First-principles data

crystal & space group & system & method & remark & result \\
\hline
MnAg8Cu2 & C2/m & - & DFT-LDA & - & net magnetic moment μ 0.37 Bohr magnetons per atom \\
MgCo2V2O8 & C2/m & Sn substituting for V, 1 in 4 & DFT (PBEsol) & - & substitution energy E$_{sub}$ 4.16 eV \\
SnGeSi4 & P-3m1 & neutral Si vacancy (site 3 of 4), 36-atom cell & vdW-DF3-opt1 & - & density of states within about 0.4 eV of the Fermi energy 0.195 states/eV per atom \\
Pt2Si & P31m & Ca substituting for Pt (4-fold site), 1 in 18 & hybrid DFT (HSE06) & - & density of states within about 0.4 eV of the Fermi energy 0.207 states/eV per atom \\
Ti$_2$Ni$_2$Cu$_2$InAl & P-4m2 & - & HSEsol & - & density of states within about 0.4 eV of the Fermi energy 0.353 states/eV per atom \\
(010) Ga$_3$Al$_3$Sb$_2$PAs$_3$ surface & Cm & t$_{film}$ = 12.3 Å & DFT (PBEsol) & - & EA 4.23 eV \\
Ca$_2$AuO$_2$Br & R-3m & - & WC & - & theoretical direct gap E$_g$,dir 2.991 eV \\
Hf$_5$Sn$_3$ & P6$_3$/mcm & substitutional niobium impurity at the hafnium site (8-fold site), 1/20 substitution & PET-OMat-S (machine-learned potential) & - & substitution energy E$_{sub}$ 0.19 eV \\
(10-10) MgZn2-type TiZn$_2$ surface & - & t$_{film}$ = 13.0 Å & DFT (PBEsol) & - & ⟨d$_{NN}$⟩ 2.565 Å; z$_{max}$ − z$_{min}$ of the slab's atomic positions 11.89 Å; min. internuclear distance 2.379 Å \\
CuNi$_2$Ag$_3$Al$_2$ & Pmm2 & - & hybrid DFT (HSE06) & - & density of states within about 0.4 eV of the Fermi energy 0.308 states/eV per atom; formation energy referenced to the Pmm2 phases of Cu$_3$Ag$_3$Al$_2$ and Ni$_3$Ag$_3$Al$_2$ -12.47 meV atom⁻¹ \\
TiCu$_9$In$_2$ & R-3m & substitutional lead impurity at the indium site, 1/8 substitution & r2SCAN+rVV10 & - & density of states within about 0.4 eV of the Fermi energy 0.485 states/eV per atom \\
(10-10) wurtzite CdSe surface & P6$_3$mc & t$_{film}$ = 3.7 Å & vdW-DF2 & doubtful: it includes the strain energy of another functional's geometry & surface formation energy 0.28 J/m2 \\
Au3Cd5 & C2/c & Sn substituting for Cd (6-fold site), 1 in 20 & DFT (r2SCAN) & - & unit-cell edge length a 12.82 Å; b-axis lattice constant 10.61 Å; lattice parameter c 5.720 Å; mean dopant–neighbour distance over the 6 closest atoms 2.852 Å; ΔV$_{atom}$/V$_{atom}$ 2.346 % \\
ScPt3Al2 & P63/mmc & neutral Pt-on-Sc antisite, 48-atom cell, from the pure elements & DFT-LDA & doubtful: it includes the strain energy of another functional's geometry & formation energy E$_f$ 3.36 eV \\
Hf2GaC & P63/mmc & (11-20) surface, 8.1 Å film & r2SCAN+SOC & doubtful: it includes the strain energy of another functional's geometry & surface formation energy 2.40 J/m2 \\
SrAg2GaSi & - & (100) film, about 9 Å thick (on the ordered crystal's own axes), with Au for the outermost Ag & hybrid DFT (HSE06) & - & work function φ 3.45 eV \\